DFT results

mTASK run on orthorhombic Ba2HgAsBi (110) (Cmc2_1, No. 36), 9.2 Å thick film finished: E_vac − E_CBM = 0.7 eV
HSE06 run on BaSr3Sn2Te6 (P1) finished: average distance between Sr and its 6 nearest neighbours = 3.357 angstrom